First-principles data

[DFT (r2SCAN)] Be(OH)2 (P212121, No. 19): electronic permittivity = 2.41, ionic permittivity = 2.20, refractive index = 1.55, birefringence = 0.011, reflectance below the gap = 0.047, electronic polarisability = 2.77 Å³ per formula unit; vs lab value: refractive index 1.544 (behoite (β), mean or single listed index)
[hybrid DFT (HSE06)] Gd(SO4)(OH) (P21/c, No. 14): electronic permittivity = 3.00, refractive index = 1.73, birefringence = 0.020, reflectance below the gap = 0.072, electronic polarisability = 8.37 Å³ per formula unit
[hybrid DFT (HSE06)] Na2HPO4 (P21/c, No. 14): electronic permittivity = 2.23, refractive index = 1.49, birefringence = 0.047, reflectance below the gap = 0.039, electronic polarisability = 6.27 Å³ per formula unit; vs lab value: Na2HPO4 (nahpoite, P21/m): refractive index 1.505 (at 589 nm, greatest principal value)
[DFT (r2SCAN)] Ba2Sc2O5 (Pbam, No. 55): electronic permittivity = 4.10, ionic permittivity = 13.6, refractive index = 2.03, birefringence = 0.023, reflectance below the gap = 0.115, electronic polarisability = 17.1 Å³ per formula unit
[r2SCAN+U and HSE06] CsNiPdF5 (Imma): electronic permittivity = 2.61, ionic permittivity = 4.89, refractive index = 1.62, birefringence = 0.043, reflectance below the gap = 0.055, electronic polarisability = 10.7 Å³ per formula unit
[hybrid DFT (HSE06)] CaLaCr2O6 (Pmn21, No. 31): electronic permittivity = 5.98, refractive index = 2.45, birefringence = 0.277, reflectance below the gap = 0.176, electronic polarisability = 16.6 Å³ per formula unit
[r2SCAN+rVV10 and HSE06] CsGdSiS4 (P212121, No. 19): electronic permittivity = 4.23, ionic permittivity = 4.68, refractive index = 2.06, birefringence = 0.196, reflectance below the gap = 0.119, electronic polarisability = 23.1 Å³ per formula unit
[hybrid DFT (HSE06)] ZnNiCoF6 (P-31c, No. 163): electronic permittivity = 2.43, refractive index = 1.56, birefringence = 0.037, reflectance below the gap = 0.048, electronic polarisability = 7.77 Å³ per formula unit
[DFT (r2SCAN)] BeAl2SiN4 (I-42m, No. 121): electronic permittivity = 4.26, ionic permittivity = 4.32, refractive index = 2.07, birefringence = 0.001, reflectance below the gap = 0.121, electronic polarisability = 9.36 Å³ per formula unit
[r2SCAN+U and HSE06] MnPdAsO6 (C2/c): electronic permittivity = 6.45, ionic permittivity = 7.94, refractive index = 2.54, birefringence = 0.342, reflectance below the gap = 0.189, electronic polarisability = 14.0 Å³ per formula unit
[hybrid DFT (HSE06)] Cu6NbVSe8 (P-42m, No. 111): electronic permittivity = 6.49, refractive index = 2.55, birefringence = 0.001, reflectance below the gap = 0.190, electronic polarisability = 54.9 Å³ per formula unit
[DFT (r2SCAN)] monoclinic ErO(OH): electronic permittivity = 3.49, refractive index = 1.87, birefringence = 0.066, reflectance below the gap = 0.092, electronic polarisability = 4.58 Å³ per formula unit, highest polar longitudinal frequency = 3816 cm-1